Within a dielectric-dependent hybrid + SOC, YLuO3/SrSn0.75Ti0.25O3, pseudomorphic on SrSn0.75Ti0.25O3(001) is found to have a ΔEv (YLuO3 relative to SrSn0.75Ti0.25O3) of 0.687 eV, a calculated energy gap of YLuO3 of 6.360 eV and a calculated energy gap of SrSn0.75Ti0.25O3 of 5.160 eV.
In0.3125Ga0.6875Sb/Hg0.0625Mg0.9375Se on InAs(110) was studied in HSE06 + SOC, where its ΔEv (In0.3125Ga0.6875Sb relative to Hg0.0625Mg0.9375Se) equals 2.341 eV, its calculated energy gap of In0.3125Ga0.6875Sb equals 0.415 eV and its calculated energy gap of Hg0.0625Mg0.9375Se equals 2.733 eV.
Hg0.3125Mg0.6875Te/InSb, pseudomorphic on InSb(110) was studied in HSE06 + SOC, where its ΔEv (Hg0.3125Mg0.6875Te relative to InSb) equals -0.932 eV, its calculated energy gap of Hg0.3125Mg0.6875Te equals 1.558 eV and its calculated energy gap of InSb equals 0.077 eV.
Within a dielectric-dependent hybrid + SOC, AgNbO3/NaNbO3, pseudomorphic on NaNbO3(001) is found to have a ΔEv (AgNbO3 relative to NaNbO3) of 1.110 eV, a calculated energy gap of AgNbO3 of 2.098 eV and a calculated energy gap of NaNbO3 of 3.531 eV.